{"formula": "La,Mo co-doped antipolar orthorhombic Pbca HfO2 with 6.25% La and 3.12% Mo on the cation sites", "case": "no applied stress, one SQS realization with cell contents Hf29La2MoO64", "xc": "LDA", "remark": "not checked against measurements", "shortest pseudocubic lattice parameter [Å]": 4.990, "length of the middle pseudocubic axis [Å]": 5.037, "longest pseudocubic axis [Å]": 5.198}
{"formula": "antipolar orthorhombic (Pbca) HfO2 with uncompensated vacancies on 4.69% of the O sites", "case": "stress-free, Hf32O61 cell", "xc": "r2SCAN+rVV10", "remark": "not checked against measurements", "shortest pseudocubic lattice parameter [Å]": 4.987, "length of the middle pseudocubic axis [Å]": 5.016, "longest pseudocubic axis [Å]": 5.223}
{"formula": "tetragonal polymorph of HfO2 (P42/nmc) with 3.12% of its cation sites taken by In and 3.12% by Ta", "case": "no applied stress, one SQS realization with cell contents Hf30InTaO64", "xc": "r2SCAN+rVV10", "remark": "not checked against measurements", "shortest pseudocubic lattice parameter [Å]": 5.051, "length of the middle pseudocubic axis [Å]": 5.052, "longest pseudocubic axis [Å]": 5.187}
{"formula": "nickel-doped Hf0.5Zr0.5O2, monoclinic P21/c polymorph, 6.25% cation-site substitution, 3.12% of O sites vacant as compensation", "case": "no applied stress, one SQS realization with cell contents Hf15Zr15Ni2O62", "xc": "LDA", "remark": "not checked against measurements", "shortest pseudocubic lattice parameter [Å]": 5.071, "length of the middle pseudocubic axis [Å]": 5.134, "longest pseudocubic axis [Å]": 5.232}
{"formula": "P21/c ZrO2 doped with 6.25% Ce on cation sites, the dopants filling adjacent cation planes in turn perpendicular to the b axis of the polar phase", "case": "Zr30Ce2O64 periodic cell, no epitaxial constraint, relaxed lattice", "xc": "HSE06", "remark": "not checked against measurements", "shortest pseudocubic lattice parameter [Å]": 5.178, "length of the middle pseudocubic axis [Å]": 5.212, "longest pseudocubic axis [Å]": 5.350}
{"formula": "tetragonal (P42/nmc) Hf0.5Zr0.5O2 with Sc on 6.25% of the cation sites and compensating vacancies on 1.56% of the O sites", "case": "clamped to the polar phase's (111) plane at +1% biaxial strain, in its own lowest orientation, one quasi-random Hf15Zr15Sc2O63 cell", "xc": "PBEsol", "remark": "not checked against measurements", "shortest pseudocubic lattice parameter [Å]": 5.076, "length of the middle pseudocubic axis [Å]": 5.078, "longest pseudocubic axis [Å]": 5.177}
{"formula": "germanium-doped ZrO2, antipolar orthorhombic phase (Pbca), dopant concentration 6.25% of cation sites", "case": "epitaxially strained to the (111) plane of the polar phase at +2% biaxial strain, in its own lowest-energy orientation, single Zr30Ge2O64 SQS", "xc": "PBEsol", "remark": "not checked against measurements", "shortest pseudocubic lattice parameter [Å]": 5.067, "length of the middle pseudocubic axis [Å]": 5.087, "longest pseudocubic axis [Å]": 5.279}
{"formula": "tetragonal (P42/nmc) Hf0.5Zr0.5O2:Y with Y at a cation-site fraction of 6.25% and compensating V_O at an O-site fraction of 1.56%", "case": "epitaxially strained to the (111) plane of the polar phase at +1% biaxial strain, in its own lowest-energy orientation, single Hf15Zr15Y2O63 SQS", "xc": "LDA", "remark": "not checked against measurements; the tetragonal cell is distorted, and is tetragonal only on average", "shortest pseudocubic lattice parameter [Å]": 5.049, "length of the middle pseudocubic axis [Å]": 5.058, "longest pseudocubic axis [Å]": 5.131}
{"formula": "Gd,Ta co-doped antipolar orthorhombic Pbca HfO2 with 3.12% Gd and 3.12% Ta on the cation sites", "case": "no applied stress, one SQS realization with cell contents Hf30GdTaO64", "xc": "PBEsol", "remark": "not checked against measurements", "shortest pseudocubic lattice parameter [Å]": 4.999, "length of the middle pseudocubic axis [Å]": 5.054, "longest pseudocubic axis [Å]": 5.223}
{"formula": "P21/c HfO2 with 6.25% of the cations replaced by Sn", "case": "epitaxially strained to the (111) plane of the polar phase at +2% biaxial strain, in its own lowest-energy orientation, single Hf30Sn2O64 SQS", "xc": "LDA", "remark": "not checked against measurements", "shortest pseudocubic lattice parameter [Å]": 4.889, "length of the middle pseudocubic axis [Å]": 5.049, "longest pseudocubic axis [Å]": 5.259}
{"formula": "germanium-doped Hf0.5Zr0.5O2, antipolar orthorhombic phase (Pbca), dopant concentration 6.25% of cation sites", "case": "epitaxially strained to the (111) plane of the polar phase at -1% biaxial strain, in its own lowest-energy orientation, single Hf15Zr15Ge2O64 SQS", "xc": "r2SCAN+rVV10", "remark": "not checked against measurements", "shortest pseudocubic lattice parameter [Å]": 4.995, "length of the middle pseudocubic axis [Å]": 5.034, "longest pseudocubic axis [Å]": 5.219}
{"formula": "monoclinic (P21/c) Hf0.5Zr0.5O2 with Gd on 6.25% of the cation sites and compensating vacancies on 1.56% of the O sites", "case": "stress-free, one quasi-random Hf15Zr15Gd2O63 cell", "xc": "LDA", "remark": "not checked against measurements", "shortest pseudocubic lattice parameter [Å]": 5.107, "length of the middle pseudocubic axis [Å]": 5.168, "longest pseudocubic axis [Å]": 5.262}
{"formula": "Sn-substituted Hf0.5Zr0.5O2 with the tetragonal P42/nmc structure and an Sn cation fraction of 37.5%", "case": "no applied stress, one SQS realization with cell contents Sn12Hf10Zr10O64", "xc": "PBEsol", "remark": "not checked against measurements", "shortest pseudocubic lattice parameter [Å]": 5.065, "length of the middle pseudocubic axis [Å]": 5.067, "longest pseudocubic axis [Å]": 5.335}
{"formula": "monoclinic (P21/c) Hf0.5Zr0.5O2 with Sc on 12.5% of the cation sites and compensating vacancies on 3.12% of the O sites", "case": "stress-free, one quasi-random Hf14Zr14Sc4O62 cell", "xc": "PBEsol", "remark": "not checked against measurements", "shortest pseudocubic lattice parameter [Å]": 5.129, "length of the middle pseudocubic axis [Å]": 5.172, "longest pseudocubic axis [Å]": 5.279}
{"formula": "tetragonal (P42/nmc) HfO2 with Ta on 3.12% of the cation sites and N on 1.56% of the anion sites", "case": "stress-free, one quasi-random Hf31TaO63N cell", "xc": "LDA", "remark": "not checked against measurements", "shortest pseudocubic lattice parameter [Å]": 5.003, "length of the middle pseudocubic axis [Å]": 5.003, "longest pseudocubic axis [Å]": 5.103}
{"formula": "HfO2 in the orthorhombic Pbcn structure with 3.12% Al and 3.12% Ta substitution on the cation sublattice", "case": "no applied stress, one SQS realization with cell contents Hf30AlTaO64", "xc": "r2SCAN+rVV10", "remark": "not checked against measurements", "shortest pseudocubic lattice parameter [Å]": 4.882, "length of the middle pseudocubic axis [Å]": 5.183, "longest pseudocubic axis [Å]": 5.694}